Simulation summary

strontium ruthenium zinc phosphide SrRuZnP (P4/nmm) by r²SCAN -> resistivity times mean free path along worst axis 104 ×10⁻¹⁶ Ω m²
Cu6AlO8Cl (R-3m) by HSE -> sizes of the largest moments within atomic spheres (Cu) 0.70 μB, sizes of the largest moments within atomic spheres (O) 0.12 μB
NpOCl2 (Immm) by r2SCAN+rVV10 -> electrons per atom (filled shells, Cl 3p) 5.3, band centre from the valence band top (filled shells, Cl 3p) -3.12 eV
RhKHCl6 (P1) by r2SCAN+rVV10 -> hole mass (at 14° from a) 3.9 m_e, hole mass (at 11° from b) 6.8 m_e, hole mass (at 2° from the normal to the ab plane) 30 m_e
potassium cobalt cadmium hydride KCoCdH6 (P312) by r²SCAN -> volume 12.0 Å³ per atom
La-Co-Ag compound La4CoAg3 (P4/mmm) by r²SCAN -> mean Bader basin volume (La) 24.5 Å³, mean Bader basin volume (Co) 24.7 Å³, mean Bader basin volume (Ag) 29.7 Å³
C12H8N6O2S (C2/c) by r2SCAN+rVV10 -> electron mass (at 11° from the normal to the bc plane) 1.7 m_e, electron mass (at 11° from c) 1.9 m_e, electron mass (along b) 12 m_e
chromium tantalum niobium oxide CrTaNbO6 (P42nm) by r2SCAN with spin–orbit coupling -> magnetic anisotropy constant 0.15 MJ/m³, magnetic anisotropy energy 0.047 meV per magnetic atom
rubidium silver americium bromide Rb2AgAmBr6 (C2/m) by r2SCAN+rVV10 -> hole mass (along b) 0.63 m_e, hole mass (at 2° from c) 0.90 m_e, hole mass (at 2° from the normal to the bc plane) 5.7 m_e
thallium tin sulfide Tl2SnS2 (P21/c), 119Sn Mössbauer spectrum by r2SCAN+rVV10 -> isomer shift against CaSnO3 or SnO2 (Sn) 2.99 mm/s, quadrupole splitting (Sn) 1.27 mm/s, field gradient Vzz (Sn) -15.3 ×10²¹ V/m², field gradient's asymmetry (Sn) 0.08
cerium nickel silicide CeNiSi2 (Cmcm) by r²SCAN -> states at the Fermi level per eV per atom of its element (Ce 5d) 0.35, states at the Fermi level per eV per atom of its element (Ce 4f) 2.73, states at the Fermi level per eV per atom of its element (Ni 3d) 0.24, states at the Fermi level per eV per atom of its element (Si 3p) 0.15
strontium aluminum silicide Sr2AlSi (P21/m) by r²SCAN -> nearest neighbours (Al–Si) 2.58 Å, nearest neighbours (Sr–Si) 3.32 Å
cerium americium oxide Ce4AmO10 (I4/mmm) by r²SCAN -> sizes of spin moments (with spin-orbit coupling, Am) 4.58 μB, net spin moment (with spin-orbit coupling) 4.83 μB per formula unit
Ag-Au compound Ag5Au4 (I4/mmm) by r²SCAN -> elastic constant (C11) 172 GPa, elastic constant (C12) 88.9 GPa, elastic constant (C13) 114 GPa, elastic constant (C33) 145 GPa, elastic constant (C44) 39.3 GPa, elastic constant (C66) 15.7 GPa
Ga5As2PS3 (Pmm2) by r²SCAN -> hydrostatic bulk modulus 52.8 GPa
calcium gallium germanide Ca3Ga4Ge4 (C2/m) by r²SCAN -> shear modulus 26.1 GPa, Young's modulus 67.7 GPa, Poisson ratio 0.30, density 4.76 g/cm³, hydrostatic bulk modulus 54.7 GPa, universal anisotropy index 0.79
Sc2NSe (R-3m) by r²SCAN (remark: metallic, and in good metals electrons carry most of the heat) -> bulk over shear modulus 1.43, longitudinal sound speed 7.25 km/s, transverse sound speed 4.36 km/s, mean sound speed 4.82 km/s, Debye temperature 577 K, minimum lattice thermal conductivity 1.4 W/(m K)
gallium chromium tungsten oxide GaCrWO6 (P42nm) by r2SCAN+U -> electrons per atom (filled shells, Ga 4s) 0.5, band centre from the valence band top (filled shells, Ga 4s) -6.80 eV, electrons per atom (filled shells, Ga 4p) 0.7, band centre from the valence band top (filled shells, Ga 4p) -4.96 eV, electrons per atom (filled shells, Cr 3d) 4.0, band centre from the valence band top (filled shells, Cr 3d) -2.12 eV
ZnNb4C2As (P-6m2) by r²SCAN -> field gradient Vzz (As) -3.74 ×10²¹ V/m², field gradient's asymmetry (As) 0.00, quadrupole coupling size (As) 28.1 MHz, highest NQR line (As) 14.1 MHz
Ru3Sc3Ge2As (P-62m) by r²SCAN -> permittivity at 633 nm (ε1) 11, permittivity at 633 nm (ε2) 18
bismuth indium fluoride BiInF6 (R-3) by r2SCAN shifted to the HSE06 gap -> refractive index at 589 nm (across c) 1.59, refractive index at 589 nm (along c) 1.61
Nb2TeS3 (Pm) by r2SCAN+rVV10 -> energy above hull 90 meV/atom, cohesive energy 5.26 eV/atom, density 5.19 g/cm³, formation energy with spin-orbit coupling -1.043 eV/atom
SrLaAg10 (Pmmm) by r²SCAN -> field gradient Vzz (Sr) 5.10 ×10²¹ V/m², field gradient's asymmetry (Sr) 0.13, quadrupole coupling size (Sr) 37.6 MHz, highest NQR line (Sr) 6.26 MHz, field gradient Vzz (La) 8.20 ×10²¹ V/m², field gradient's asymmetry (La) 0.12
vanadium chromium silicide V6Cr5Si (Immm) by r²SCAN -> mean Bader basin volume (V) 11.1 Å³, mean Bader basin volume (Cr) 13.5 Å³, mean Bader basin volume (Si) 17.2 Å³